Simulation summary

Formula	Symmetry	Theory	Computed band gap [eV]
rhombohedral BaGeSi	#160	PBEsol	0.0